Computed values

Q: What does evGW0 from r2SCAN give for ilmenite-type MgSnO3 (R-3)?
A: The evGW0 direct band gap is 5.80 eV.

Q: What does evGW0 from r2SCAN give for SnNbO4 (Cm)?
A: The evGW0 direct band gap is 2.98 eV.

Task: estimate the evGW0 from r2SCAN result for AgCd2InS4 (Pmn21).
Answer: evGW0 direct band gap 2.14 eV

Q: What does evGW0 from r2SCAN give for monoclinic InTaO4?
A: The evGW0 direct band gap is 6.16 eV.